Calculated properties

compound  system  method  remark  ground-state intrinsic atomic orbital (IAO) charge on the nitrogen atom [e]
Si<sub>3</sub>N<sub>4</sub> on (111) silicon  N atom (bonded to 3 Si at 1.74 to 1.82 Å; 3.4 Å from the defect's centre; 0.7 Å into the amorphous Si3N4 from the interface) at an N vacancy (charge -1; 1.2 Å into the amorphous Si3N4 from the interface) in a stack  DFT-HSE06  one small model of the interface  -1.09